First-principles data

We ran PBEsol on the neutral Sc vacancy (V_Sc) (site 2 of 2) in trigonal Sc₃In₂GaN₆ (P3̄m1, trigonal) (36-atom host supercell) and found that its theoretical widest gap near the Fermi level is 1.260 eV and its theoretical gap between filled and empty levels is 0.000 eV.
When monoclinic PbCdSn₂Te₄ (010) (C2/m, monoclinic) (11.1-Å-thick slab) is calculated with HSE06, the theoretical band gap is 0.63 eV.
We ran HSE06 on Ba2SiSe5 (Cm) and found that its theoretical widest gap near the Fermi level is 1.852 eV and its theoretical gap between filled and empty levels is 1.852 eV.
We ran optB86b-vdW on monoclinic Ba₃Sr₃Sn₂PbGe₃ (C2, monoclinic) (remark: doubtful: it includes the strain energy of another functional's geometry) and found that its formation energy is -0.68 eV/atom.